Crystal  Space group  Theory  Remark  Result
Ag$_2$CuIn  Imm2, #44  PET-OMat-S (machine-learned potential)  doubtful  G$_H$ 12.88 GPa; Young's modulus E in the Hill approximation 36.81 GPa; Poisson's ratio (Voigt–Reuss–Hill average) 0.429; longitudinal sound speed in the polycrystalline material 3.321 km s⁻¹; isotropic aggregate V$_S$ 1.171 km s⁻¹; elastic Debye temperature θ$_D$ 152.9 K
V$_3$W$_2$  R$\bar{3}$m, #166  PET-OMAD-S (machine-learned potential)  -  G$_H$ 49.14 GPa; Young's modulus E in the Hill approximation 137.0 GPa; second-order elastic constant C$_{11}$ 276.9 GPa; second-order elastic constant C$_{12}$ 179.7 GPa; second-order elastic constant C$_{13}$ 189.3 GPa; second-order elastic constant C$_{33}$ 266.1 GPa